MoCo₄Al₅ (space group P4/mmm), (001) biaxial strain, ε∥ = +2.4%, ε⊥ = 0 / HSE03 / near-Fermi-level density of states (DOS, window half-width ≈ 0.2 eV) 0.366 states/eV per atom / E(ε) − E(0) 19.37 meV atom⁻¹ / avg. in-plane stress (+ = tension) 10.28 GPa
Zr₄Ir₂Co (space group R3̄m), under biaxial strain of +2% in the (0001) plane / PBEsol+DMFT / maximum long-time d-shell magnetic moment in the paramagnetic phase 0.712 μB / largest instantaneous d-shell magnetic moment 1.566 μB / m*/m_band 1.546
TiVPb₂S₈ (space group P3̄m1) / rVV10 / net spin moment 0.09 μ_B/atom
Ba2Cu2Cd2Te5 (space group C2/m) / PBEsol+D3(BJ) (remark: doubtful: it relaxed to a cell whose proportions differ from the given one's by over 8%) / conduction-band effective mass 0.36 m_e
Ca2PtZn2 (space group Immm) / DFT-LDA / near-Fermi-level density of states (DOS, window half-width ≈ 0.2 eV) 0.577 states/eV per atom
SrNb₂O₆ (space group Pmma) / DFT (r2SCAN) / D_calc 5.021 g/cm^3 / mean NN distance 2.034 Å / length of lattice vector a 10.44 Å / lattice parameter b 3.869 Å / lattice parameter c 6.050 Å / mean Sr-site bond distance (CN = 6) 2.716 Å; vs measured: SrNb2O6 (monoclinic, P21/c): density = 5.11 g/cm³ (298 K)
ScBiTe₃ (space group P1̄) / DFT (r2SCAN) / D_calc 6.154 g/cm^3 / mean NN distance 2.938 Å / length of lattice vector a 8.607 Å / lattice parameter b 8.662 Å / lattice parameter c 11.54 Å / d_avg (Te site to first-shell neighbours) 3.066 Å
LuSe₅ (space group Cmcm), P = 4.5 GPa / vdW-DF-C09 / calculated energy band gap 0.00 eV
MnIrCoGe (space group F-43m) / MS0 / V/N 12.8 Å³ per atom
Ta4VMn5 (space group P4/mmm) / MACE-MPA-0 (machine-learned potential) / V/N 13.9 Å³ per atom
ScTiNi₄Al₂ (space group P6̄m2) / DFT (r2SCAN) / elastic constant C33 209.7 GPa / elastic constant C44 40.15 GPa / Hill-averaged Poisson ratio 0.336 / polycrystalline longitudinal elastic wave velocity vl 6.124 km/s / transverse wave speed cT in a polycrystalline solid 3.045 km/s / elastic-constant Debye temperature TD 425.0 K
AgSbS₂ (space group Pnma), under biaxial strain of -0.5% in the (010) plane / hybrid DFT (HSE06) / length of lattice vector a 6.262 Å / lattice parameter b 3.894 Å / lattice parameter c 15.60 Å / D_calc 5.129 g/cm^3 / mean NN distance 2.484 Å / shortest bond length from Ag to its first coordination sphere 2.545 Å; vs measured: unstrained AgSbS2 (miargyrite, C2/c): density = 5.25 g/cm³ (specific gravity of mineral)
NbIr2Co (space group P4/mmm) / hybrid DFT (HSE06) / ΔHf -0.41 eV per atom
Ag2PbMo2O8 (space group R-3m) / MACE-MPA-0 (machine-learned potential) / G_VRH 12.60 GPa / aggregate Young's modulus Y (VRH) 35.33 GPa / elastic constant C11 71.08 GPa / elastic constant C12 48.60 GPa / elastic constant C13 48.39 GPa / elastic constant C33 124.5 GPa
Cu₄SnSb (space group P4mm) / hybrid DFT (HSE06) (remark: without LO-TO splitting) / maximum zone-center phonon frequency (no LO-TO splitting) 186 cm-1
MnPtCu₂ (space group P4/mmm), P = 10 GPa / vdW-DF / net spin moment 1.14 μ_B/atom